Computed values

We ran DFT-HSE06 on N on O's site next to a vacancy of Zn in wurtzite ZnO [P63mc] (charge -2, spin 1/2, about Cs symmetry, nucleus: Zn with 1 N at 1.91 Å and 3 O at 1.96 to 2.03 Å, 1.91 Å from the atom with the most spin) (remark: the isotropic part lacks core polarization) and found that its smallest-magnitude principal value of the ⁶⁷Zn hyperfine tensor is -25.6 MHz, its intermediate-magnitude principal value of the ⁶⁷Zn hyperfine tensor is -32.1 MHz and its ⁶⁷Zn A-tensor principal value (largest by magnitude) is -35.6 MHz.
When a Zn–Zn defect pair (Zn_Ga–Zn_Ga) in monoclinic Ga1 In1 O4 Zn1 [P2/m] (Ga and Zn ordered in rows, charge -1, spin 1/2, about Cs symmetry, nucleus: Zn with 4 O at 1.94 to 2.00 Å, 2.46 Å from the atom with the most spin) is calculated with DFT-HSE06 (remark: the isotropic part lacks core polarization), the smallest-magnitude principal value of the ⁶⁷Zn hyperfine tensor is -18.4 MHz, the intermediate-magnitude principal value of the ⁶⁷Zn hyperfine tensor is -27.2 MHz and the ⁶⁷Zn A-tensor principal value (largest by magnitude) is -27.2 MHz.